| Formula | System | Theory | Remark | Log10 of the uptake rate on Cu(111) over that on SiO2 (150 °C) |
|---|---|---|---|---|
| clean Cu(111) compared with amorphous SiO₂ with an OH density of 4.1 nm⁻² | initial uptake of AlCl3 after the inhibitor (dimethylamino)trimethylsilane (100 Pa; a layer with a one-molecule gap in each cell wherever it stays), partial pressure of the precursor: 10 Pa | transition-state theory on r2SCAN+rVV10 (no better than guessing on published processes) | this method missed its lab check on sticking probabilities; first steps on ideal surfaces, not a film's selectivity; one patch of a glass that a learned potential made; the reference surface relaxed to a lower form; the slab has a lower form; this approach missed its lab check on selectivity; uptake on Cu(111) may be too high; uptake on SiO2 may be too high | 0.0 |